Q: What does HISS give for KGaSSe in No. 160?
A: The calculated lowest direct band-gap energy E_dir is 2.617 eV.